{"formula": "Li2NiSn3O8", "sg": "R-3m", "case": "neutral O vacancy", "xc": "r2SCAN", "vacancy-induced change in total magnetic moment [μB]": 0.00}
{"formula": "Ba2Nb2O7", "sg": "C2/m", "xc": "QSGW with the vertex", "QP energy gap at the vertex-corrected QSGW level [eV]": 7.47, "smallest direct gap in vertex-corrected quasiparticle self-consistent GW [eV]": 7.47}
{"formula": "calcium magnesium molybdenum oxide Ca7MgMo8O32", "sg": "I-4, #82", "xc": "r2SCANh", "cell volume per atom [Å^3/atom]": 12.6}
{"formula": "Ag2CdSiSeS3", "sg": "Cm", "xc": "TASK", "calculated energy difference ΔEg between the smallest direct and fundamental band gaps in TASK [eV]": 0.15}
{"formula": "Ti2PtN", "sg": "Cmcm", "xc": "r2SCAN, at 300 K with vibrations", "phonon-corrected volume V at 300 K from the r2SCAN meta-GGA [Å^3/atom]": 12.75}
{"formula": "B6 Ca1 Hf1 O18 Sr6", "sg": "R-3, #148", "xc": "HSE06", "calculated minimum vertical gap between the valence and conduction bands [eV]": 6.50, "calculated energy gap including spin-orbit interaction [eV]": 6.45}
{"formula": "tin iridium selenide SnIrSe", "sg": "P21/c, #14", "xc": "r2SCAN+rVV10", "crystal density [g cm⁻³]": 10.71, "energy relative to the most stable decomposition products [meV per atom]": 0, "cohesive energy (E_coh) [eV atom⁻¹]": 5.06}
{"formula": "RuSbS", "sg": "P21/c", "xc": "G₀W₀@r2SCAN (with r2SCAN's spin-orbit coupling added)", "calculated G₀W₀+SOC gap difference Eg(direct) − Eg(fundamental) [eV]": 0.11}
{"formula": "Li-Rh-Bi compound LiRh2Bi", "sg": "Fm-3m, #225", "case": "(111) surface plane", "xc": "r2SCAN", "workfunction [eV]": 3.22}
{"formula": "Ce1 Ge4 Mn2 O12", "sg": "P4/nbm, #125", "case": "oxygen interstitial (O(i))", "xc": "r2SCAN+U", "O binding energy (one added atom) [eV]": -0.09, "excess volume of the cell with one added O atom over the pristine cell [Å^3]": -11.4, "ΔM_tot of the cell on adding one O atom [μB]": 0.00, "absolute value of the volume change upon addition of a single oxygen atom [Å^3]": 11.43}
{"formula": "BaPt5Si2", "sg": "Immm", "case": "(103) surface", "xc": "r2SCAN", "surface energy [J/m2]": 0.98}
{"formula": "strontium gallium germanide SrGa2Ge2", "sg": "P-3m1, #164", "xc": "r2SCAN", "cell volume per atom [Å^3/atom]": 23.2}